DFT results

[DFT-r2SCAN] SiO2 on Si(110), Si dangling bond (backed by three Si, a centre of the Pb family) with added Cl near the interface, 0.8 Å into the Si from interface 2 (remark: one site in one model; the site was built around H, so may be tight; a lower structure may be missing; not checked against measurements): binding energy (positive if bound) relative to a free Cl atom (charge 0 before and after) = 3.05 eV, binding energy (positive if bound) relative to a free Cl atom (Fermi level at the VBM of Si) = 3.05 eV, binding energy (positive if bound) relative to a free Cl atom (Fermi level at mid-gap of Si) = 3.05 eV, binding energy (positive if bound) relative to a free Cl atom (Fermi level at the CBM of Si) = 3.05 eV